crystal  space group  case  theory  remark  total spin moment ms of the cell [μ_B]  maximum site-projected spin moment [μ_B]
CsBe2BO3F2  No. 155  neutral v_{Be} center, periodic cell with 36 atoms  rSCAN  -  2  0.357
Li2S  No. 71  neutral v_{Li} center, biaxial ε∥ = +3.6% on (110), 24 atoms/cell  r2SCAN+rVV10  doubtful  0.333  0.077
ordered Sr0.5Ca0.5TiO3  No. 121  Bi_{Ca} center, 1 in every 4 substituted  r²SCAN  doubtful  0.474  0.046
Zn6S2Se3Te  No. 156  As_{Se} center (site 1 of 3), 1 in every 9 substituted  r²SCAN  doubtful  0.249  0.068
ilmenite-type MgSnO3  No. 148  Al_{Sn} center, 12.5% Al substitution  PBEsol  -  1  0.126
SnSi6C7  No. 160  Ga_{Si} center (site 4 of 6), 5.56% Ga substitution  PBEsol  doubtful  0.242  0.029
ordered YGa0.5Al0.5O3  No. 146  Hf_{Y} center (site 1 of 2), 1 in every 8 substituted  PBE+rVV10L  -  0.999  0.324
SbSBr  Pnma  Te substituting for Br, 1 in 8  LDA  doubtful: the moment doesn't fit the electron count, so bands are partly filled on this k-mesh  0.619  0.228